DFT results

At the PET-OMAD-S (machine-learned potential) level, pyrochlore La2O7Zr2 (-2.4% strain along the [001] axis, no transverse cell relaxation) shows a strain energy per atom of 4.333 meV atom⁻¹ and a longitudinal stress in uniaxial tension (+) or compression (−) of -4.660 GPa.

According to PBE, O9Pb3TiZr2 [No. 8] (+0.75% [001] uniaxial strain) has a strain energy per atom of 0.314 meV atom⁻¹ and a longitudinal stress in uniaxial tension (+) or compression (−) of 0.994 GPa.

At the LDA level, ordered AlP0.5Sb0.375As0.125 [No. 160] (biaxial ε∥ = -3%, (0001) plane) (remark: doubtful: it includes the strain energy of another functional's geometry) shows a strain energy per atom of 10.26 meV atom⁻¹.

According to PBEsol, phi-AgIn2 (biaxially strained by +3.6% in the (100) plane, cell otherwise fixed) (remark: doubtful) has a strain energy per atom of 21.96 meV atom⁻¹.

According to CHGNet 0.3.0 (machine-learned potential), S2Sn [No. 227] (biaxially strained by +1% in the (001) plane, cell otherwise fixed) has a strain energy per atom of 0.845 meV atom⁻¹ and a mean in-plane stress (negative in compression) of 0.499 GPa.

At the PET-MAD-S 1.6 (machine-learned potential) level, BCd2LaRu2 [No. 123] (biaxially strained by +4.5% in the (001) plane, cell otherwise fixed) shows a strain energy per atom of 61.61 meV atom⁻¹ and a mean in-plane stress (negative in compression) of 10.88 GPa.

At the PBE level, AlIn5N6 [No. 156] (biaxially strained by +1.5% in the (0001) plane, cell otherwise fixed) shows a strain energy per atom of 5.677 meV atom⁻¹ and a mean in-plane stress (negative in compression) of 4.258 GPa.

At the PBEsol level, Nb3O8W [No. 12] (-1.5% [010] uniaxial strain) shows a strain energy per atom of 2.520 meV atom⁻¹ and a longitudinal stress in uniaxial tension (+) or compression (−) of -4.795 GPa.